First-principles data

Au (C2/m) by GGA-PBEsol → a 4.965 Å, unit-cell parameter b 2.866 Å, unit-cell edge length c 7.362 Å, mass density 19.21 g/cc, nearest-neighbor distance averaged over all atoms 2.866 Å, lattice parameter β (conventional cell) 102.8 ° [experiment: Au (fcc, Fm-3m): density = 19.29 g/cm³ (293 K)]
Pu4As3P (Pm-3m) by r²SCAN → magnetization M 2.5 Bohr magnetons per atom
Cd4STe3 (Pmn21) by PET-OMat-S (machine-learned potential) → compression modulus 38 GPa
CsHgBiF6(11-20) surface (P312), d_slab = 6.2 Å by HSE → theoretical VBM–CBM gap 5.6 eV
WMo2Se6 (Cm), 2D slab, 1L by HSE06@PBE → theoretical Eg^dir 1.968 eV
CsRbTlBi(010) surface (Imm2), d_slab = 15.7 Å by PET-OMat-S (machine-learned potential) → surface energy per unit area 0.1 J/m²
TbRu4P12 (Im-3), neutral P vacancy, 34-atom cell by GGA-PBEsol → average outward displacement of the defect's nearest neighbors 0.062 Å, maximum atomic displacement in the host lattice 0.275 Å
PdZrAs2, (100) film, about 8 Å thick (on the ordered crystal's own axes), with Zn for the outermost Pd by r²SCAN (remark: doubtful) → work function 4.6 eV
Cs2PtF4Br2 (I4/mmm) by GGA-PBEsol → average volume per atom 24 Å³/atom
YBiO4 (I41/amd) by GGA-PBEsol (remark: doubtful) → directional harmonic mean hole mass ⟨1/mh*⟩⁻¹ 1.549 m₀
Cu3P2O8 (R3), point defect v_P^{0} (site 1 of 2), cell size N_atoms = 26 by PBE0 (remark: not the ground state) → theoretical energy separation between the highest filled and lowest empty states 2.664 eV, total magnetization of the cell 5 Bohr magnetons, largest local spin magnetic moment μ_spin 0.785 Bohr magnetons
Sr2PtCuAl4 (Pm) by BEEF-vdW → DOS within ~0.4 eV of EF 0.439 states/eV per atom
Hf3TiS7Se (Cm), point defect v_S^{0} (site 3 of 7), 36-atom supercell, elemental reference states by r2SCAN+D3(BJ) → E_f 3.5 eV
Mg4IrCu2, (0001) thin film, ~14 Å thick, indexed on the ordered crystal's axes, outermost Mg replaced by In by optB88-vdW → DOS within ~0.2 eV of EF 0.447 states/eV per atom
Pt7PdGe3Si5 (Pm), neutral Pt vacancy (next to 4 Ge, 4 Pt and 2 Si), 32-atom cell by r²SCAN → DOS within ~0.4 eV of EF 0.242 states/eV per atom
NbMoRuC(11-20) surface (P-6m2), d_slab = 7.5 Å by vdW-DF3-opt1 → DOS within ~0.2 eV of EF 0.742 states/eV per atom
TaW3SSe7 (Cm), point defect Te_Se (site 4 of 7), Te doping level: 7.14% by rVV10 (remark: doubtful: the cells may differ in a second way, such as a distortion that only some of them made, so their differences needn't come from the stated change) → DOS within ~0.4 eV of EF 0.285 states/eV per atom
MnCo2Al (P4/mmm), point defect Si_Al, 1 in every 8 substituted by HSE → DOS within ~0.4 eV of EF 0.514 states/eV per atom, spin polarisation in the vicinity of the Fermi level -25.72 %, total magnetization of the cell 40.78 Bohr magnetons, largest local spin magnetic moment μ_spin 3.524 Bohr magnetons
RaSb2O6 (P-31m), (10-11) surface, 11.0 Å film by LDA → theoretical VBM–CBM gap 2.4 eV
GaSF (R3m), 2D slab, 2 monolayers by HISS → theoretical Eg^dir 1.716 eV
W3B2(101) surface (P4/mbm), d_slab = 9.7 Å by HSE (remark: doubtful: it includes the strain energy of another functional's geometry) → surface energy per unit area 3.6 J/m²
AgHS (Ama2), (110) surface, 4.3 Å film by GGA-PBEsol → VBM depth below vacuum 5.0 eV
Mg4Sc5Au (P4/mmm), neutral Au vacancy, 40-atom cell by r2SCAN+SOC → DOS within ~0.4 eV of EF 0.941 states/eV per atom
BaAgO2 (P4/mmm), neutral Ba vacancy, 32-atom cell, from the pure elements by mBEEF (remark: doubtful: it includes the strain energy of another functional's geometry) → E_f 7.5 eV